Calculated properties

Crystal  Space group  Case  Method  Remark  Result  expt.
(10-10) InN surface  -  6.2 Å film  HSE  -  electron affinity 4.43 eV  InN (P63mc): electron affinity 5.8 eV (approximate)
GeBiSbSe4  R3m  sheet, 1 layer  DFT-LDA  doubtful  VBM depth below vacuum 5.83 eV  -
PbI2  Cmce  -  HSE06@PBE  -  calculated direct band gap 2.881 eV  PbI2 (P-3m1): band gap 2.32 eV (298 K, direct)
TiSi$_3$O$_8$  Cmmm  neutral oxygen vacancy defect (site 3 of 3), 24-atom cell  r2SCAN+rVV10  -  calculated largest energy gap near the Fermi level 1.520 eV; calculated E$_{gap}$ (HOMO-LUMO) 0.449 eV  -
beta-Zr$_2$N$_2$S  -  neutral sulfur vacancy defect, 30-atom cell  GGA-PBEsol  doubtful  total spin magnetic moment of the cell 0.315 μ_B; maximum local spin moment 0.012 μ_B  -
(0 1 0) CoPd$_2$Ni$_3$ surface  Amm2  7.5 Å film  r²SCAN  -  magnetic moment per atom 0.85 μ_B/atom  -
Sb3GaSe4Te2  -  sheet  GGA-PBE  doubtful  VBM depth below vacuum 5.06 eV  -
CdZn5O6  R3  neutral O vacancy (site 2 of 4), 24-atom cell, from the pure elements  GGA-PBE  doubtful: it includes the strain energy of another functional's geometry  formation energy E$_f$ 2.80 eV  -
AlGa$_3$N$_4$  P-43m  boron substituting for aluminum, 1 in 4  DFT-LDA  -  substitutional energy 1.88 eV  -
(1 0 0) Co$_6$Pd surface  C2/m  8.4 Å film  vdW-DF-C09  -  density of states within about 0.2 eV of the Fermi energy 1.119 states/eV per atom; spin polarization near the Fermi level -71.87 %; maximum local spin moment 1.887 μ_B  -
Ge$_2$SiN$_4$  P2$_1$/m  neutral silicon-on-germanium antisite defect (site 2 of 2), 28-atom cell  r²SCAN  -  average outward movement of the atoms coordinating the defect site -0.081 Å; max. displacement of host atoms 0.090 Å  -
(10-11) PdIr surface  R-3m  7.1 Å film  GGA-PBEsol  -  surface formation energy 2.34 J/m2  -
IrRu$_3$  Imm2  -  GGA-PBE  -  density of states within about 0.4 eV of the Fermi energy 0.811 states/eV per atom  -
Sn$_3$Ge$_6$Se$_4$S$_2$Te$_3$  Cm  -  DFT-LDA  doubtful: it includes the strain energy of another functional's geometry  E$_f$ -0.22 eV per atom  -
HfTiS4  Pc  -  GGA-PBE  without LO-TO splitting  highest phonon wavenumber at q = 0 (without LO–TO splitting) 379 1/cm  -
(11-20) LiGaTe$_2$ surface  R3m  19.8 Å film  PBEsol0  -  calculated band gap 1.55 eV  bulk LiGaTe2 (chalcopyrite, I-42d): band gap 2.41 eV (single crystal, 298 K)